| formula | space group | case | method | result |
|---|---|---|---|---|
| geikielite (magnesium titanate) | - | temperature: 600 | Boltzmann equation in PET-MAD, on a structure that the potential relaxed and DFT didn't | average lattice thermal conductivity at 600 K from the Boltzmann transport equation with a machine-learned potential 6.13 W m-1 K-1; lattice thermal conductivity (LTC) along the highest-LTC direction, MLFF-based BTE, 600 K 6.34 W m-1 K-1; lowest principal lattice thermal conductivity (LTC) at 600 K from a phonon BTE calculation with a machine learning potential (MLP) 5.71 W m-1 K-1; highest-to-lowest directional ratio of lattice thermal conductivity κl at 600 K obtained by solving the BTE with a machine learning potential (MLP) 1.11; orientation-averaged phonon thermal conductivity at 600 K excluding phonon-isotope scattering (BTE with MLIP force constants) 6.16 W m-1 K-1; mean ratio of phonon linewidth to phonon frequency at 600 K from the Boltzmann equation with MLIP force constants 4.1 % |
| Sn(NH3)2Br2 | Fmm2 | - | the Bethe-Salpeter equation (on r2SCAN's bands) | total oscillator strength per unit volume of the lowest-energy bright exciton 0.47 per nm³; singlet–triplet energy gap ΔEST 760.5 meV; oscillator strength of the first bright exciton along its strongest polarization direction 1.4 per nm³; BSE-calculated electron–hole binding energy of the lowest-lying spin-singlet exciton 0.618 eV; first bright exciton energy above S1 0.000 meV |
| ScAlO3 | R3m | - | DD-r2SCANH | DD-r2SCANH minimum direct gap minus fundamental gap 0.43 eV |
| MgZr3Fe8 | P-4m2 | - | r²SCAN | largest atom-resolved magnetic moment 2.49 μ_B; μ_0M_s 0.95 T; absolute DOS spin polarization at EF 7 %; energy gain of the FM state over the most stable alternative spin configuration 87 meV per magnetic atom |